- Cu_Ga point defect in suspended monolayer GaS: r2SCAN+rVV10 (remark: a lower bound, as the guest's own compounds aren't counted; not checked against measurements) E^f(q = 0) at the Ga-rich limit, Cu chemical potential set by bulk fcc Cu 1.89 eV, E^f(q = 0) at the S-rich limit, Cu chemical potential set by bulk fcc Cu 0.43 eV
- C on O's site in free-standing monolayer SnO: DFT-HSE06 (remark: a lower bound, as the guest's own compounds aren't counted; not checked against measurements) neutral formation energy, Sn-rich, with C from graphite 4.51 eV, neutral formation energy, O-rich, with C from graphite 6.86 eV
- Pd on S's site in free-standing monolayer 1T-SnS2: r2SCAN+rVV10 (remark: a lower bound, as the guest's own compounds aren't counted; not checked against measurements) E^f(q = 0) at the Sn-rich limit, Pd chemical potential set by bulk fcc Pd 1.22 eV, E^f(q = 0) at the S-rich limit, Pd chemical potential set by bulk fcc Pd 1.91 eV
- Ru on Mo's site in free-standing monolayer 2H-MoSe2: rev-vdW-DF2 (remark: not checked against measurements) uncharged-defect formation energy (μ_Ru from hcp Ru, μ_Mo from bcc Mo) 2.26 eV
- Br on S's site in free-standing monolayer 2H-WS2: DFT-HSE06 (remark: a lower bound, as the guest's own compounds aren't counted; not checked against measurements) ΔHf(q = 0), W-rich, Br referenced to its elemental solid 0.90 eV, ΔHf(q = 0), S-rich, Br referenced to its elemental solid 2.28 eV
- Zr_Mo defect in a free-standing 2H-MoS2 monolayer: rev-vdW-DF2 (remark: a lower bound, as the guest's own compounds aren't counted; not checked against measurements) Mo-rich formation energy for charge state q = 0, with zirconium supplied from its hcp metal -0.19 eV, S-rich formation energy for charge state q = 0, with zirconium supplied from its hcp metal -2.87 eV
- O2 substituting for N in freestanding monolayer h-BN: DFT-HSE06 (remark: not checked against measurements) formation energy when neutral (from O2 gas and N2 gas) -1.22 eV
- CO on Se's site in free-standing monolayer InSe: rev-vdW-DF2 (remark: the same atoms are lower as another defect; not checked against measurements) formation energy when neutral (from graphite, O2 gas and solid Se) 1.51 eV
- vacant Sn site in free-standing monolayer 1T-SnSe2: DFT-HSE06 (remark: the same atoms are lower as another defect; depends on the cell's size; not checked against measurements) formation energy of the neutral defect relative to α-Sn 3.35 eV, neutral-state formation energy at the Sn-rich chemical potential limit 3.35 eV, neutral-state formation energy at the Se-rich chemical potential limit 2.13 eV
- Re_W defect in a free-standing 2H-WSe2 monolayer: r2SCAN+rVV10 (remark: a lower bound, as the guest's own compounds aren't counted; not checked against measurements) W-rich formation energy for charge state q = 0, with rhenium supplied from its hcp metal 1.55 eV, Se-rich formation energy for charge state q = 0, with rhenium supplied from its hcp metal -0.07 eV
- O_Te defect in a free-standing 2H-MoTe2 monolayer: DFT-HSE06 (remark: a lower bound, as the guest's own compounds aren't counted; not checked against measurements) defect formation energy in the neutral charge state, Mo-rich limit, O2 gas as the O reservoir -1.90 eV, defect formation energy in the neutral charge state, Te-rich limit, O2 gas as the O reservoir -1.40 eV
- C on Se's site in free-standing monolayer 1T-PtSe2: r2SCAN+rVV10 (remark: depends on the cell's size; a lower bound, as the guest's own compounds aren't counted; not checked against measurements) neutral formation energy, Pt-rich, with C from graphite 3.32 eV, neutral formation energy, Se-rich, with C from graphite 3.85 eV
- vacant Hf site in free-standing monolayer 1T-HfSe2: rev-vdW-DF2 (remark: depends on the cell's size; not checked against measurements) ΔHf for q = 0 with hcp Hf as the reservoir 5.88 eV, neutral-state formation energy at the Hf-rich chemical potential limit 5.88 eV, neutral-state formation energy at the Se-rich chemical potential limit 2.06 eV
- Sn on Ga's site in free-standing monolayer GaSe: rev-vdW-DF2 (remark: a lower bound, as the guest's own compounds aren't counted; not checked against measurements) E_f(q = 0), Ga-rich, μ_Sn = μ(α-Sn) 1.52 eV, E_f(q = 0), Se-rich, μ_Sn = μ(α-Sn) 0.47 eV
- Zn-doped puckered SnSe monolayer, Zn on the Sn sublattice, free-standing: rev-vdW-DF2 (remark: not checked against measurements) formation energy when neutral (from hcp Zn and α-Sn) 0.06 eV
- Bi_S defect in a free-standing 1T-HfS2 monolayer: DFT-HSE06 (remark: a lower bound, as the guest's own compounds aren't counted; not checked against measurements) ΔHf(q = 0), Hf-rich, Bi referenced to its elemental solid 1.02 eV, ΔHf(q = 0), S-rich, Bi referenced to its elemental solid 3.68 eV